At the r2SCAN+rVV10 level, the ligand transfer O* + CCl4 → O-CCl3* + Cl*, which hands Cl to a top Ti atom (originally bonded to 5 O) on bare anatase TiO2(101) (1.55 nm² surface cell) (remark: the saddle may be that of another motion) shows a Cl-Ti distance at the transition state (a bond that the reaction forms) of 2.36 Å, a C-O distance at the transition state (a bond that the reaction forms) of 3.03 Å, a C-Cl distance at the transition state (a bond that the reaction breaks) of 3.45 Å and a lower bound on the transition state's imaginary frequency of 60 cm-1.